Task: estimate the B2GP-PLYP-D3(BJ)//ωB97X-D3(BJ) result for gaseous Rh(allyl) (name: (allyl)rhodium) (remark: not checked against measurements).
Answer: vertical ionization potential 7.14 eV, adiabatic ionization energy 7.13 eV and vertical electron affinity EA_v 0.20 eV